Crystal  Space group  Functional  Result
intermetallic Ag₅AuIn₂  Pbam  r²SCAN  Ag 4d partial density of states at the Fermi level per eV per Ag atom 0.045; Au 5d partial density of states at the Fermi level per eV per Au atom 0.073; In 5s partial density of states at the Fermi level per eV per In atom 0.11; In 5p partial density of states at the Fermi level per eV per In atom 0.51
Tl₂Au₂PuSe₄ (thallium gold plutonium selenide)  C2/m  r2SCAN+rVV10  net magnetization 0.00 μB/atom